Simulation summary

PET-OMAD-S (machine-learned potential) run on Sc4PdNi2Cu intermetallic in R-3m (remark: without LO-TO splitting) finished: highest zone-center phonon frequency = 257 cm-1